Formula & Symmetry & Theory & V/N [Å³ per atom] \\
\hline
aluminium niobate & Pbcn, No. 60 & PBEsol & 10.0 \\
O$_4$SnZn$_3$ & Cm, No. 8 & r²SCAN & 13.3 \\